Simulation summary

r2SCAN with HSE06 band edges gives sodium substituting for strontium (Na_{Sr}) in Sr2MgH6 (space group P-3m1, trigonal) (in equilibrium with the phases into which the crystal would decompose) a formation energy with Fermi level at valence band top (charge +1) of 0.34 eV and a formation energy with Fermi level at valence band top (charge -1) of 2.90 eV.